AlBr⁻ + F dissociation channel of electron attachment to an isolated AlFBr molecule by CCSD(T)//ωB97X-D3(BJ) (remark: not checked against measurements) -> thermochemical threshold energy at 0 K 4.38 eV